{"compound": "LaF3(0001) surface", "system": "ligand transfer F* + SiHCl(CH3)2 → Cl* + SiHF(CH3)2, which hands Cl to a top La atom (originally bonded to 9 F), 1.33 nm² cell", "method": "RPBE//r²SCAN+rVV10", "remark": "r2SCAN+rVV10 missed its lab check on barriers; includes a rearrangement after desorption", "maximum energy climb along the path through desorption, from any state to a later one [eV]": 1.16}
{"compound": "amorphous multicomponent oxide with In, Ga and Zn cations in a mole ratio of 5:1:3", "system": "O atom (bonded to 3 In and 1 Zn at 2.08 to 2.23 Å), defect-free, quenched sample 1", "method": "LAK on r²SCAN geometries", "remark": "such values missed their lab check; a learned potential made the glass", "nuclear quadrupole coupling constant C_Q of ¹⁷O [MHz]": -3.48}
{"compound": "wurtzite Al0.67Sc0.33N with 6.25% Ca on the cation sublattice compensated by V_N on 2.08% of N sites", "system": "stress-free, one quasi-random Al29Sc16Ca3N47 cell, single domain", "method": "DFT-LDA", "remark": "not checked against measurements", "stiffness tensor element c11 [GPa]": 258, "stiffness tensor element c12 [GPa]": 141, "stiffness tensor element c13 [GPa]": 130, "stiffness tensor element c33 [GPa]": 187, "stiffness tensor element c44 [GPa]": 92}
{"compound": "gas-phase dissociation AlMe2(CF3)⁻ → AlMe(CF3) + CH3⁻", "method": "ωB97M-V//ωB97X-D3(BJ)", "remark": "not checked against measurements", "dissociation energy at 0 K [eV]": 4.14}
{"compound": "F-doped (10-12)[1-210] symmetric tilt grain boundary in hcp Ru", "system": "substituting for Ru, 2.92 solute atoms per nm²", "method": "PBEsol + Landauer transport", "remark": "the same calculation in r2SCAN missed its lab check on pure metals' clean boundaries", "solute contribution to the specific grain boundary resistance [fΩ m²]": 0.137, "areal resistance [fΩ m²]": 0.680, "mean electron reflection probability [%]": 54.1, "conductance per area from the Landauer formula [×10¹⁵ S/m²]": 0.7951}
{"compound": "Ge + Sb system (two neutral atoms in free space)", "system": "lowest electronic state found, classical scattering by the repulsive part of the potential, by centre-of-mass energy", "method": "scalar-relativistic LDA", "remark": "not checked against measurements", "elastic momentum-transfer cross section Q_m at 100 eV [Å²]": 4.54, "elastic momentum-transfer cross section Q_m at 300 eV [Å²]": 2.93, "elastic momentum-transfer cross section Q_m at 1000 eV [Å²]": 1.65, "elastic momentum-transfer cross section Q_m at 3000 eV [Å²]": 0.864}
{"compound": "near-interface Si dangling-bond defect backed by one N and two C at nitrided SiO2 on 4H-SiC(11-20)", "system": "0.6 Å into the 4H-SiC from interface 2, total charge +1, reaction: Si-H + H on an anion → bare Si + H2", "method": "r²SCAN + harmonic transition-state theory", "remark": "one path at one site in one model; the reactants have a lower arrangement; only H's modes are counted; no tunnelling; the same calculation in HSE06 missed its lab check", "ratio of forward rate constants for H and D, k_f(H)/k_f(D), at 125 °C": 4.7, "ratio of forward rate constants for H and D, k_f(H)/k_f(D), at 400 °C": 2.7}
{"compound": "tungsten disilicide (WSi2)", "space_group": "I4/mmm", "system": "isolated [001] wire in vacuum, 1.28 nm in diameter,, 75 atoms per repeat, as W25Si50", "method": "PBEsol on rescaled r²SCAN geometries", "electronic density of states at the Fermi energy, N(E_F) [states/(eV atom)]": 0.440}